Simulation summary

PET-OMat-S (machine-learned potential) predicts that Ni3V2 [I4/mmm, tetragonal] (remark: without LO-TO splitting) has a highest-frequency Γ mode without LO–TO splitting of 288 1/cm.